DFT results

## Pu3PN3 (space group R-3)
r2SCAN results
net magnetic moment: 1.7 μB per atom